Computed values

## pristine (110) facet of Ta, ordered monolayer of the amine C12H27N (R-NH2 → RNH2*, R = dodecyl), 4.35 molecules per square nanometre, with 1 in the computational cell
rev-vdW-DF2 results
remark: this kind of calculation missed its lab check; such changes were mostly too negative
change in work function on coating: -2.82 eV

## pristine (111) facet of Al, ordered monolayer of the phosphonic acid C11H25O3P (R-PO(OH)2 → RPO3H* + ½ H2, R = undecyl), 4.84 molecules per square nanometre, with 1 in the computational cell
r²SCAN+rVV10 on rev-vdW-DF2 geometries results
remark: this kind of calculation missed its lab check; such changes were mostly too negative; a thicker slab binds a little more weakly
change in work function on coating: -2.18 eV

## bare Pt(111), ordered monolayer of the sulfonic acid C18H38O3S (R-SO3H → RSO3* + ½ H2, R = octadecyl), 5 molecules per nm², 1 per cell
r²SCAN+rVV10 on rev-vdW-DF2 geometries results
remark: this kind of calculation missed its lab check; such changes were mostly too negative; includes a rearrangement of the surface
change in work function on coating: -2.37 eV

## pristine (0001) surface of hexagonal La2O3, ordered monolayer of the thiol C4H10S (R-SH → RS* + H*, R = butyl, H* on a surface anion), 4.99 molecules per square nanometre, with 2 in the computational cell
BEEF-vdW on rev-vdW-DF2 geometries results
remark: this kind of calculation missed its lab check; such changes were mostly too negative; includes a rearrangement of the surface
change in work function on coating (the step in the vacuum level, with no band bending): 0.05 eV

## bare rutile TiO2(110), ordered monolayer of the phosphonic acid C11H23O3P (R-PO(OH)2 → RPO3H* + H*, R = undec-10-enyl, H* on a surface anion), 2.61 molecules per square nanometre, with 1 in the computational cell
optB88-vdW on rev-vdW-DF2 geometries results
remark: this kind of calculation missed its lab check; sensitive to the slab's thickness; such changes were mostly too negative
change in work function on coating (the step in the vacuum level, with no band bending): -1.02 eV

## pristine (111) facet of Ir, ordered monolayer of the phosphonic acid C6H6F9O3P (R-PO(OH)2 → RPO3H* + ½ H2, R = 1H,1H,2H,2H-perfluorohexyl), 2.62 molecules per square nanometre, with 1 in the computational cell
optB88-vdW on rev-vdW-DF2 geometries results
remark: this kind of calculation missed its lab check; such changes were mostly too negative; noisy by about 0.05 eV
change in work function on coating: 0.11 eV

## bare (10-10) surface of AlN, ordered monolayer of the phosphonic acid C2H7O3P (R-PO(OH)2 → RPO3H* + H*, R = ethyl, H* on a surface anion), 4.32 molecules per square nanometre, with 2 in the computational cell
rev-vdW-DF2 results
remark: this kind of calculation missed its lab check; such changes were mostly too negative; protons moved, so the layer isn't quite the equation's product; the molecules pull a cation off the surface, and may etch it
change in work function on coating (the step in the vacuum level, with no band bending): -0.70 eV

## bare (100) surface of TiN, ordered monolayer of the thiol C11H22S (R-SH → RS* + ½ H2, R = undec-10-enyl), 3.2 molecules per square nanometre, with 2 in the computational cell
optB88-vdW on rev-vdW-DF2 geometries results
remark: this kind of calculation missed its lab check; such changes were mostly too negative; noisy by about 0.05 eV
change in work function on coating: 1.08 eV